Computed values

[PET-MAD-S 1.6 (machine-learned potential)] trigonal AlFeNaH6 in P312, under biaxial strain of -1.5% in the (0001) plane: V/N = 9 Å³/atom
[r2SCAN] orthorhombic Ta3C in Cmcm (remark: doubtful: two programs disagree under PBEsol): optical constant n at 589 nm = 3.745, extinction coefficient κ (λ = 589 nm) = 3.299, extinction coefficient κ (λ = 193 nm) = 2.577